| formula | symmetry | case | method | remark | result |
|---|---|---|---|---|---|
| amorphous Ga-Zn-O with Ga:Zn = 1:5 | - | Zn atom (bonded to 4 O; 3.82 Å from the defect) at an O vacancy holding two H (charge 0; as two H on metals; the missing O was bonded to 1 Ga and 3 Zn; nearest metals Ga at 1.8 Å, Zn at 2.0 Å, Zn at 2.7 Å, Zn at 2.8 Å and Zn at 3.1 Å) | HSE06 on r2SCAN geometries | such values missed their lab check; a learned potential made the glass | zinc-67 quadrupolar coupling C_Q 25.2 MHz |
| boron nitride | F-43m, no. 216 | PKA on the B sublattice, 184-atom simulation box at 0 K, 4 bonded N neighbours, knock-on along [-1 -0.72 0.65] at 11° to the direction towards one of them, N atom 1.5 Å forward along the recoil axis and 0.3 Å off it | r2SCAN molecular dynamics | not checked against measurements | displacement threshold energy Ed for creating a stable defect of any kind 34.2 eV; displacement threshold energy Ed for creating a Frenkel pair of any atom 34.2 eV |
| a single Zr adatom on Pt(111) | - | - | RPBE | the same calculation in r2SCAN+rVV10 missed its lab check on barriers | activation energy for adatom hopping along the easiest direction 0.176 eV |
| Ti | P63/mmc | free-standing 0.87 nm diameter [2-1-10] nanowire, 10 atoms per repeat, 300 K, current along the wire, by projection on atomic spheres | r2SCAN meta-GGA | magnetic here, unlike the bulk, perhaps spuriously; functionals differ widely on its moments; a lower magnetic state may have been missed | ballistic conductance projected onto the under-coordinated atoms, normalised to the total 89.0 % |
| HfZrO4 | Pc | Sc on Hf's site, polar orthorhombic phase, Hf and Zr in alternate (001) planes, charge 0, spin 1/2, about C1 symmetry, nucleus: O with 2 Zr at 2.11 to 2.22 Å, 1 Hf at 2.12 Å and 1 Sc at 2.32 Å, 2.77 Å from the atom with the most spin | r2SCAN on HSE06 geometries | a lower, rearranged state exists; in a test radical the isotropic part was over 25% off the all-electron value | isotropic ¹⁷O hyperfine constant A_iso -4.25 MHz; anisotropic part b of the ¹⁷O hyperfine interaction (A∥ = a_iso + 2b) -4.31 MHz |
| solid Ti(C8H14NO2)2(OtBu)2 (C8H14NO2 has SMILES CC1(C)COC(C(C)(C)[O-])=N1) | - | molecular crystal, SG P21/c, 4 f.u./primitive cell, hypothetical packing from the Zr analog, disordered structure modeled as ordered | rev-vdW-DF2 | - | mean Ti-O bond length 1.896 Å; mean Ti-N bond length 2.293 Å; shortest non-bonded C...H distance between molecules 2.72 Å; shortest nonbonded H...H distance between molecules 2.30 Å; shortest non-bonded O...H distance between molecules 2.68 Å |
| O vacancy near the interface of SiO2 on Si0.75Ge0.25(110) strained to Si | - | 0.1 Å into the Si0.75Ge0.25 from interface 1, total charge +1, reaction: Si-H-Si → Si-Si + H on a nearby anion | r2SCAN meta-GGA | one path at one site in one model; the products have a lower arrangement; only H's modes are counted; not checked against measurements | ZPE correction to the forward barrier (H) -0.073 eV; zero-point vibrational energy (ZPVE) correction to the forward barrier height, deuterium case -0.052 eV; zero-point contribution to the barrier of the back reaction with hydrogen -0.176 eV; ΔE_ZPE,rev (D) -0.125 eV; change in reaction energy due to zero-point energy, for hydrogen 0.104 eV; ΔZPE of reaction for D 0.073 eV |
| wurtzite CdSe | P63mc | Ir on Cd's site | r2SCAN+rVV10 | - | QTAIM charge of the Ir atom with the defect in the +2 charge state 0.32 e; QTAIM charge of the Ir atom with the defect in the 0 charge state 0.27 e |
| amorphous In-Zn oxide (In:Zn = 1:3) | - | O atom (of a hydroxyl; neighbours Zn at 2.04 Å (which has 4 O), Zn at 2.07 Å (4 O), In at 2.31 Å (6 O); H at 1.005 Å; 1.01 Å from the defect) at interstitial H (charge +1; as a hydroxyl; nearest metals Zn at 2.2 Å, Zn at 2.5 Å, In at 2.7 Å, In at 2.8 Å and Zn at 2.8 Å) | LAK with a full core hole on r2SCAN geometries | such values missed their lab check; a learned potential made the glass | O K-edge onset energy relative to that of the same atom in the defect-free cell 1.74 eV; O K-edge NEXAFS centroid shift referenced to the same atom without the defect 0.88 eV |
| wurtzite GaN | P63mc | Fe on Ga's site next to a vacancy of N, net spin 5 μB at charge +1 and 4 μB at charge 0 | HSE06 hybrid DFT | such barriers missed their lab check, and real ones can be far lower | Marcus-theory energy barrier to electron capture, initial charge +1 0.64 eV; classical barrier to hole trapping by the defect in charge state 0, from configuration-coordinate curves 0.51 eV; Marcus barrier for hole capture in charge state 0 0.50 eV |
| OH-terminated amorphous Ta2O5 (4.7 OH nm⁻²) | - | surface O atom (bonded to H and Ta, and to Al of the adsorbate; 0.8 Å below the adsorbate-free surface's top heavy atom; one of 2 alike) beside the adsorbed product of the step O-H* + AlMe2Cl → O-AlMeCl* + CH4, adsorbed at a surface density of 0.79 × 10¹⁴ per cm² | r2SCAN+rVV10 | one small patch, and a learned potential made the glass; the surface is metastable, as it has a lower form; the product may have lower forms | d(O–H) 0.96 Å; d(O–Ta) 2.06 Å; surface–adsorbate O–Al bond length 1.93 Å |
| Ru(0001), with a quarter layer of O in hcp hollows (2×2) | - | band of the antisymmetric C-H stretch of CH3 bonded to Pt (6 modes per cell) at the reacting site after the step Pt(MeCp)Me3 → C9H15Pt* + H* (Pt(MeCp)Me3 dissociates at a C-H bond of the ring's methyl), 1.0 nm² cell | GGA-PBEsol | the product may have lower forms | avg. bond length (stretching bonds) 1.102 Å |